At the HISS level, H interstitial near the amorphous HfO2/amorphous InGaZn4O7 interface (5.8 Å into the amorphous InGaZn4O7 from interface 1, bonded to 1 O at charge +1, bonded to 1 In at charge -1) (remark: one site in one model; one charge is only metastable; the glass itself may hold the carrier; the same calculation in HSE06 missed its lab check) shows a Fermi level above the amorphous InGaZn4O7 VBM at which charge states +1 and -1 have equal formation energy of 3.75 eV.
At the HSE level, H interstitial near the amorphous Al2O3/amorphous InGaZn4O7 interface (1.2 Å into the amorphous InGaZn4O7 from interface 1, bonded to 1 O at charge +1, bonded to 1 In at charge -1) (remark: one site in one model; one charge is only metastable; its depth differs with its charge; this method missed its lab check) shows a Fermi level above the amorphous InGaZn4O7 VBM at which charge states +1 and 0 have equal formation energy of 5.13 eV, a CTL (+1/0) depth below the a-InGaZn4O7 CBM of -2.66 eV, a Fermi level above the amorphous Al2O3 VBM at which charge states +1 and 0 have equal formation energy of 4.95 eV and a CTL (+1/0) depth below the a-Al2O3 CBM of 0.49 eV.